* Mn4CrV5 (P4/mmm, #123): r²SCAN modulus of rigidity 85.6 GPa, Young's modulus of elasticity 199 GPa, Poisson's ratio ν 0.16, mass density 6.75 g/cm^3, inverse volume compressibility 97.4 GPa, universal elastic anisotropy index 0.20
* Sn2Ag6Ca (P4/mmm, #123): r²SCAN modulus of rigidity 16.1 GPa, Young's modulus of elasticity 44.9 GPa, Poisson's ratio ν 0.39, mass density 7.94 g/cm^3, inverse volume compressibility 68.1 GPa, universal elastic anisotropy index 3.0
* Nb3ZrC4 (R-3m, #166): r²SCAN modulus of rigidity 205 GPa, Young's modulus of elasticity 498 GPa, Poisson's ratio ν 0.21, mass density 7.44 g/cm^3, inverse volume compressibility 291 GPa, universal elastic anisotropy index 0.14
* AlAu4MgSc2 (R-3m, #166): r²SCAN modulus of rigidity 28.5 GPa, Young's modulus of elasticity 79.0 GPa, Poisson's ratio ν 0.39, mass density 10.7 g/cm^3, inverse volume compressibility 116 GPa, universal elastic anisotropy index 0.96
* Ni2Ti4Zr (Cmmm, #65): r²SCAN modulus of rigidity 42.2 GPa, Young's modulus of elasticity 115 GPa, Poisson's ratio ν 0.36, mass density 5.82 g/cm^3, inverse volume compressibility 135 GPa, universal elastic anisotropy index 0.32
* Pt3Rh2Fe3 (Immm, #71): r²SCAN modulus of rigidity 84.2 GPa, Young's modulus of elasticity 224 GPa, Poisson's ratio ν 0.33, mass density 14.2 g/cm^3, inverse volume compressibility 219 GPa, universal elastic anisotropy index 0.75
* Ni2MgP2 (I4/mmm, #139): r²SCAN modulus of rigidity 45.8 GPa, Young's modulus of elasticity 124 GPa, Poisson's ratio ν 0.36, mass density 5.16 g/cm^3, inverse volume compressibility 143 GPa, universal elastic anisotropy index 1.1
* Sc3Co2NiSn3 (P-62m): r²SCAN modulus of rigidity 62.6 GPa, Young's modulus of elasticity 158 GPa, Poisson's ratio ν 0.26, mass density 7.04 g/cm^3, inverse volume compressibility 109 GPa, universal elastic anisotropy index 0.50
* Bi5YLa4 (I4/m, #87): r2SCAN+rVV10 modulus of rigidity 31.2 GPa, Young's modulus of elasticity 78.6 GPa, Poisson's ratio ν 0.26, mass density 7.94 g/cm^3, inverse volume compressibility 54.3 GPa, universal elastic anisotropy index 1.6
* BaCaZn2Ga2 (P-3m1): r²SCAN modulus of rigidity 33.1 GPa, Young's modulus of elasticity 80.1 GPa, Poisson's ratio ν 0.21, mass density 5.11 g/cm^3, inverse volume compressibility 45.0 GPa, universal elastic anisotropy index 0.45
* Y6SiP2Te3 (C2/m, #12): r2SCAN+rVV10 modulus of rigidity 49.3 GPa, Young's modulus of elasticity 121 GPa, Poisson's ratio ν 0.23, mass density 5.32 g/cm^3, inverse volume compressibility 75.1 GPa, universal elastic anisotropy index 0.76
* Eu5(BO3)3Cl (C2221): r²SCAN modulus of rigidity 26.7 GPa, Young's modulus of elasticity 72.3 GPa, Poisson's ratio ν 0.35, mass density 6.21 g/cm^3, inverse volume compressibility 81.9 GPa, universal elastic anisotropy index 0.92
* AuAg2Ba2 (Amm2, #38): r²SCAN modulus of rigidity 8.6 GPa, Young's modulus of elasticity 23.7 GPa, Poisson's ratio ν 0.37, mass density 7.34 g/cm^3, inverse volume compressibility 31.5 GPa, universal elastic anisotropy index 5.4
* In2Ag5Mg (I4/mmm, #139): r²SCAN modulus of rigidity 18.3 GPa, Young's modulus of elasticity 51.2 GPa, Poisson's ratio ν 0.40, mass density 8.83 g/cm^3, inverse volume compressibility 83.3 GPa, universal elastic anisotropy index 17
* TaSbS4 (P2/m, #10): r2SCAN+rVV10 modulus of rigidity 21.6 GPa, Young's modulus of elasticity 53.7 GPa, Poisson's ratio ν 0.24, mass density 5.18 g/cm^3, inverse volume compressibility 26.3 GPa, universal elastic anisotropy index 9.3
* CrSn2 (Fddd): r²SCAN modulus of rigidity 31.5 GPa, Young's modulus of elasticity 79.7 GPa, Poisson's ratio ν 0.26, mass density 7.43 g/cm^3, inverse volume compressibility 55.7 GPa, universal elastic anisotropy index 0.27
* Nb2TaMg2O8 (P-1, #2): r²SCAN modulus of rigidity 88.0 GPa, Young's modulus of elasticity 226 GPa, Poisson's ratio ν 0.29, mass density 6.18 g/cm^3, inverse volume compressibility 173 GPa, universal elastic anisotropy index 0.22
* MgNi2O4 (Cm): r2SCAN+U modulus of rigidity 66.2 GPa, Young's modulus of elasticity 177 GPa, Poisson's ratio ν 0.34, mass density 4.92 g/cm^3, inverse volume compressibility 179 GPa, universal elastic anisotropy index 1.1
* quadruple perovskite YCu3Fe4O12 (Im-3): r2SCAN+U modulus of rigidity 102 GPa, Young's modulus of elasticity 264 GPa, Poisson's ratio ν 0.29, mass density 5.78 g/cm^3, inverse volume compressibility 211 GPa, universal elastic anisotropy index 0.00
* AlY3O6 (Cmc2_1, #36): r²SCAN modulus of rigidity 71.0 GPa, Young's modulus of elasticity 184 GPa, Poisson's ratio ν 0.30, mass density 4.96 g/cm^3, inverse volume compressibility 151 GPa, universal elastic anisotropy index 0.33
* V2Nb4Si5 (Ibam, #72): r²SCAN modulus of rigidity 130 GPa, Young's modulus of elasticity 322 GPa, Poisson's ratio ν 0.24, mass density 6.35 g/cm^3, inverse volume compressibility 203 GPa, universal elastic anisotropy index 0.08
* Zn8RhY3 (R3m, #160): r²SCAN modulus of rigidity 39.8 GPa, Young's modulus of elasticity 103 GPa, Poisson's ratio ν 0.29, mass density 7.10 g/cm^3, inverse volume compressibility 78.6 GPa, universal elastic anisotropy index 0.31
* HfNi3Ga2 (P63/mmc): r²SCAN modulus of rigidity 72.3 GPa, Young's modulus of elasticity 190 GPa, Poisson's ratio ν 0.32, mass density 10.2 g/cm^3, inverse volume compressibility 173 GPa, universal elastic anisotropy index 0.07
* UGd2Li6N6 (P-31m, #162): r²SCAN modulus of rigidity 75.7 GPa, Young's modulus of elasticity 187 GPa, Poisson's ratio ν 0.24, mass density 6.50 g/cm^3, inverse volume compressibility 116 GPa, universal elastic anisotropy index 0.72
* ZrPdAl (P-62c): r²SCAN modulus of rigidity 61.6 GPa, Young's modulus of elasticity 162 GPa, Poisson's ratio ν 0.31, mass density 7.03 g/cm^3, inverse volume compressibility 145 GPa, universal elastic anisotropy index 0.74
* Ni2HfLaSi2 (P-3m1, #164): r²SCAN modulus of rigidity 70.5 GPa, Young's modulus of elasticity 178 GPa, Poisson's ratio ν 0.26, mass density 7.73 g/cm^3, inverse volume compressibility 123 GPa, universal elastic anisotropy index 0.34
* IrY2Si3 (Fmmm, #69): r²SCAN modulus of rigidity 74.8 GPa, Young's modulus of elasticity 185 GPa, Poisson's ratio ν 0.24, mass density 6.49 g/cm^3, inverse volume compressibility 112 GPa, universal elastic anisotropy index 0.51
* Pt6Pd5Ta (Immm, #71): r²SCAN modulus of rigidity 74.7 GPa, Young's modulus of elasticity 203 GPa, Poisson's ratio ν 0.36, mass density 17.1 g/cm^3, inverse volume compressibility 234 GPa, universal elastic anisotropy index 0.82
* Ag3ZnF6 (P21/c): r²SCAN modulus of rigidity 15.0 GPa, Young's modulus of elasticity 42.1 GPa, Poisson's ratio ν 0.40, mass density 6.16 g/cm^3, inverse volume compressibility 71.0 GPa, universal elastic anisotropy index 1.5
* Ca2TeS (R-3m, #166): r2SCAN+rVV10 modulus of rigidity 34.3 GPa, Young's modulus of elasticity 83.9 GPa, Poisson's ratio ν 0.22, mass density 3.67 g/cm^3, inverse volume compressibility 50.6 GPa, universal elastic anisotropy index 0.35
* Al2MgB28 (P1, #1): r²SCAN modulus of rigidity 186 GPa, Young's modulus of elasticity 423 GPa, Poisson's ratio ν 0.14, mass density 2.61 g/cm^3, inverse volume compressibility 194 GPa, universal elastic anisotropy index 0.28 [experimental value: Mg0.5AlB14 (alloy, MgAlB14 type, orthorhombic, Imma): density 2.6 g/cm³]
* Ti2AgS4 (Fd-3m, #227): r²SCAN modulus of rigidity 25.2 GPa, Young's modulus of elasticity 69.1 GPa, Poisson's ratio ν 0.37, mass density 4.02 g/cm^3, inverse volume compressibility 87.1 GPa, universal elastic anisotropy index 0.50